{"compound": "tetragonal Rb2TiBr5Cl", "space_group": "I4mm", "method": "DFT-HSE06", "theoretical minimum direct band gap [eV]": 2.61, "bandgap calculated with spin–orbit coupling (SOC) [eV]": 2.50}